crystal	space group	system	method	remark	result
amorphous In-Ga-Zn oxide (In:Ga:Zn = 3:2:1)	-	O atom (bonded to 3 In and 1 Ga; 2.50 Å from the defect) at an O vacancy holding one H (charge -1; as H on metal; the missing O was bonded to 2 In and 1 Ga; nearest metals Ga at 1.9 Å, In at 2.3 Å, In at 2.3 Å, In at 3.3 Å and In at 3.5 Å)	HSE06 on r2SCAN geometries	such values missed their lab check; a learned potential made the glass; it may ionize in a larger cell; metals trap two of the electrons, and in HSE06 such forms are almost never as stable as charge +1	¹⁷O QCC (C_Q) 3.50 MHz
m-HfO₂	-	Os_{Hf}, charge -3, spin 1/2, about C1 symmetry, nucleus: Os with 4 O at 1.97 to 2.09 Å and 1 Hf at 2.62 Å, part of the defect and with the most spin	HSE06	transition-metal guests' couplings missed their lab check; this charge is never the stable one; much of the isotropic part may be the PAW potential's error; the PAW potential made test molecules' isotropic parts too large; the orbital term is left out, and may be large; the isotropic part lacks core polarization; in a test radical the isotropic part was over 25% off the all-electron value	smallest-magnitude principal value of the ¹⁸⁹Os hyperfine tensor -205 MHz; principal value of A(¹⁸⁹Os) of intermediate magnitude -219 MHz; largest-magnitude principal value of the ¹⁸⁹Os hyperfine tensor -436 MHz
hydroxylated β-Ga2O3(010), with 5.8 terminal OH and 5.8 bridging OH per nm²	-	reaction O-H* + O-Ga(OH)2* → (O)2Ga(OH)* + H2O (condensation; following O-H* + GaMe3 → O-GaMe2* + CH4 and then O-GaMe2* + H2O → O-GaMe(OH)* + CH4 and then O-GaMe(OH)* + H2O → O-Ga(OH)2* + CH4; the grafted Ga is bonded to one O and one OH of the surface), 1.37 nm² cell	rev-vdW-DF2//r2SCAN+rVV10	not checked against measurements	best-site reaction energy, products separated 1.05 eV
formation of SnCl and GeH₃Cl from SnCl₂ and GeH₃ via gas-phase abstraction	-	-	ωB97X-D3(BJ)	-	partial atomic charge (Hirshfeld) on Sn in product 1 0.26 e; newly formed Ge–Cl bond distance in product 2 2.15 angstrom; Mayer bond index for the Ge-Cl bond formed in the second product 1.01; charge on the germanium centre in the second product by Hirshfeld partitioning 0.33 e
amorphous In-Ga-Zn oxide (In:Ga:Zn = 1:2:1)	-	Ga atom (bonded to 4 O; 3.68 Å from the defect) at an O vacancy holding one H (charge -1; as H on metal; the missing O was bonded to 1 In, 1 Ga and 1 Zn; nearest metals Zn at 1.7 Å, Ga at 1.9 Å, In at 2.6 Å, Ga at 3.0 Å and Ga at 3.4 Å)	r2SCAN	such values missed their lab check; a learned potential made the glass; it may ionize in a larger cell; metals trap two of the electrons, and in HSE06 such forms are almost never as stable as charge +1	gallium-71 quadrupolar coupling C_Q 15.9 MHz; electric field gradient asymmetry parameter 0.26
the reaction Ti(N(CH3)2)2Cl2* → Ti(N(CH3)2)2Cl* + Cl* on Al-terminated Al3Ti(110) precovered with 7.1 CH3 per nm²	-	1.4 nm² cell	optB88-vdW//rev-vdW-DF2	the same calculation in rev-vdW-DF2 missed its lab check on clean surfaces' barriers; the layer has a lower arrangement that the search missed; the layer rearranges into a higher form than its reference, and a lower one may exist; the search may have missed a lower arrangement of the layer; the layer is metastable; only an estimate, as no saddle converged; it binds differently on the clean surface	difference in gas-referenced transition-state energy between the covered and clean surfaces (covered − clean) 1.81 eV
α-cristobalite SiO2(101) with 4.9 single silanols per nm²	-	band of the torsion of OH bonded to Si (one mode per cell) at the reacting site after the step Mg-O-H* + Hf(NMe2)4 → Mg-O-Hf(NMe2)3* + HNMe2 (earlier: MgCp2 binds at O-H and loses Cp as CpH, then H2O replaces the grafted group's Cp with OH, releasing CpH), 1.6 nm² cell	PBEsol	not checked against measurements; the product may have lower forms	IR intensity per cell with the field normal to the surface 18 km/mol
(001)-oriented polar orthorhombic Hf₀.₅Zr₀.₅O₂ (space group Pca2_1) between short-circuited titanium-terminated TiN(111) electrodes	-	8 cation planes thick, ordered alloy, at +1% biaxial strain, rock-salt TiN strained to fit the film, abrupt single-domain model, polarization counted from cubic fluorite, planes counted from the interface that the polarization points away from	r2SCAN+rVV10	not checked against measurements	average cation Bader charge in cation layer 1 2.19 e; average cation Bader charge in cation layer 2 2.67 e; average cation Bader charge in cation layer 3 2.67 e; average cation Bader charge in cation layer 4 2.67 e; average cation Bader charge in cation layer 5 2.67 e; average cation Bader charge in cation layer 6 2.67 e
(001)Si/SiO₂ structure	-	Si atom (bonded to 1 H at 1.51 Å and 3 Si at 2.32 to 2.35 Å; bonded to the added H; 2.2 Å into the Si from the interface) at In on Si's site with added H (charge 0; 3.2 Å into the Si from the interface) in a stack	PBEsol ΔSCF on HSE06 geometries	atoms' shifts narrowly missed their lab check; one small model of the interface; the frozen core made Si's shifts 12% too large in test molecules	Si 2p core-level binding-energy shift ΔEB from the average peak position inside the pristine silicon 0.11 eV; initial-state part of ΔEB(Si 2p) w.r.t. the mean EB of interior sites in the Si with the defect absent -0.10 eV; core-hole relaxation contribution to the Si 2p photoelectron binding-energy shift, with zero at the mean line inside the defect-free silicon 0.21 eV
amorphous In-Ga oxide (In:Ga = 1:5)	-	H atom (of a hydroxyl; nearest O at 1.043 and 1.44 Å; its O has Ga at 1.88 Å (which has 4 O), Ga at 1.89 Å (5 O)) at interstitial H (charge +1; as a hydroxyl; nearest metals Ga at 2.3 Å, Ga at 2.6 Å, Ga at 2.8 Å, Ga at 2.8 Å and Ga at 2.8 Å)	r2SCAN	such values missed their lab check, which had only other elements; a learned potential made the glass	C_Q (e²qQ/h) of ²H 0.118 MHz; electric field gradient asymmetry parameter 0.09
an O vacancy holding one H in amorphous In-Sb oxide (In:Sb = 5:1)	-	charge 0, with H bonded to In at 1.75 Å, In at 1.88 Å, and 2.71 Å from the nearest O	r2SCAN	a learned potential made the glass	net Bader charge of H -0.42 e
freestanding ZrO₂ membrane with (1̄11) faces and 6 cation layers, derived from the monoclinic P21/c polymorph	-	bare, doped with 2 N for O and 1 O vacancy per 44 Å² cell, dopants in the second cation layer	r2SCAN+rVV10	not checked against measurements; includes a move of the O vacancy to the surface	nearest-neighbor N–N distance 3.36 angstrom; separation of the closest N–V_O pair 3.00 angstrom; average change in bond vectors far from the dopants 0.05 angstrom
Pd adatom on a freestanding 1T-phase PtS₂ monolayer	-	-	r2SCAN+rVV10	such values missed their lab check	donor level (+/0) above Ev 0.29 eV; donor level (+/0) below Ec 1.78 eV; (+1/0) transition level referenced to vacuum -6.39 eV; acceptor level (0/−) above Ev 2.14 eV; acceptor level (0/−) below Ec -0.07 eV; (0/-1) transition level referenced to vacuum -4.54 eV
B at an Ti site in a-TiB₂	-	unweighted average over sites	RPBE on r2SCAN geometries	not checked against measurements; a learned potential made the glass	substitutional energy with respect to bulk boron and bulk titanium 3.43 eV
amorphous silicon nitride with excess silicon and 13 at.% incorporated H (SiN:H, simulated as Si₅₂N₅₆H₁₆)	-	reaction Si-Si + HCl → Si-Cl + H-Si of one molecule with one Si-Si bond, at one 2.41 Å bond picked as typical, with the attacked Si bonded to 1 H, 2 N and 1 Si, and the leaving Si to 3 N and 1 Si at angles of 107°, 110° and 111° to the bond, at the transition state	r2SCAN+rVV10	the glass is a bond-switching model; other bonds change too	imaginary frequency (rest of the glass fixed) 560 cm-1; Si–Si distance between the attacked center and the leaving atom 2.77 angstrom; Si–Cl distance (attacked atom to the molecule's Cl) 2.80 angstrom; d(Cl_molecule–H_transferred) 1.56 angstrom; internuclear distance r from the migrating H to the leaving-group Si 1.86 angstrom
GaAs(110) + 17.7 Br/nm² (adsorbed on the bare surface)	-	surface unit cell of 1.35 nm²	rev-vdW-DF2//r2SCAN+rVV10	a lower structure may exist; a rebuilt layer, which a real surface needn't reach; r2SCAN+rVV10 missed its lab check on level shifts	vacuum-level shift ΔE_vac from the unmodified surface, with the slab-interior potential as reference 0.60 eV
F on N's site with added H near the interface of Al2O3 on GaN(0001)	-	0.4 Å inside GaN from interface 1, Al₂O₃/GaN on the (0001) Ga face	HSE06	one site in one model; this method missed its lab check	Fermi contact coupling of 69Ga at the atom carrying the most spin, charge state 0 2698.0 MHz
wurtzite ZnO	P63mc	Si on Zn's site next to interstitial H, net spin 1 μB at charge +2 and 0 μB at charge +1	r2SCAN + one-dimensional multiphonon theory with HSE06 coupling	one charge is never the lowest (negative U); the pair isn't bound at some charges; such values missed their lab check badly, and real capture can be far faster	hole trapping cross-section at 300 K, direct multiphonon mechanism, trap charge +1 before capture 3.6e-20 cm²
GaSb-I	-	substitutional vanadium on the gallium site	r2SCAN+rVV10	-	shortest V–Sb bond length, q = 0 2.66 angstrom; vanadium displacement from the lattice site in the 0 charge state 0.14 angstrom; shortest V–Sb bond length, q = -1 2.65 angstrom; vanadium displacement from the lattice site in the -1 charge state 0.09 angstrom
gaseous CrO2(OEt)2	-	name: diethoxodioxochromium	ωB97X-D3(BJ)	-	zero-point vibrational energy 4.087 eV
an O vacancy holding one H in amorphous In-Hf oxide (In:Hf = 5:1)	-	-	r2SCAN	a learned potential made the glass; not checked against measurements; in r2SCAN it would probably ionise first at some sites	standard deviation over sites of the lowest single-hop barrier, charge +1, from H on metal to a hydroxyl 0.33 eV; site-to-site standard deviation of the lowest H hopping barrier, metal-to-metal hops, q = +1 0.44 eV
hydroxylated (001) face of anatase-phase TiO₂ bearing 4.7 terminal OH groups per square nanometer	-	C atom (bonded to H, C and N; one of 2 alike) of intact adsorbed 1,3-dimethylimidazol-2-ylidene, coverage = 0.78/nm2	r2SCAN ΔSCF on r2SCAN+rVV10 geometries	not checked against measurements; the real surface's full reconstruction is left out; at best metastable, as a reacted form is lower	core-level C 1s binding-energy shift (relative to C bonded to H, C and N in gaseous IMe) 0.51 eV; initial-state part of the C 1s shift (relative to C bonded to H, C and N in gaseous IMe) 1.61 eV; final-state (screening) part of the C 1s shift (relative to C bonded to H, C and N in gaseous IMe) -1.10 eV
(OH + H)/AlN(101̄0) (one Al-OH bond per top Al, one N-H bond per top N)	-	N atom (in C6H18N3Ti; bonded to 2 C and Ti; one of 3 alike) of the adsorbed product of the step O-H* + Ti(NMe2)4 → O-Ti(NMe2)3* + HNMe2, coverage = 1.08/nm2	HSE06 ΔSCF on r2SCAN+rVV10 geometries	its lab check passed, but had no case like this; the surface is metastable, as it has a lower form; the product may have lower forms	N 1s binding energy (referenced to the vacuum level of the adsorbate-free surface, calibrated to one measured line) 402.91 eV; N 1s relative binding energy (substrate line set to zero) 1.01 eV
single Ge atom adsorbed on Mo(100)	-	-	PBEsol	-	closest Mo separation at the diffusion saddle point (lowest-barrier hop) 2.48 angstrom; transition-state height above the clean surface's topmost atom, for the lowest-barrier hop 1.82 angstrom; Bader charge at the saddle point of the lowest-barrier hop -0.29 e; absolute Hirshfeld spin moment of the adatom at the saddle point of the easiest hop 0.00 μ_B